Simulation summary

monoclinic BeZnAt4 (space group C2) by r2SCAN+rVV10 (remark: doubtful: it includes the strain energy of another functional's geometry) => ΔH_mix relative to BeAt2 (Ibam) and ZnAt2 (Ibam) 7.144 meV per atom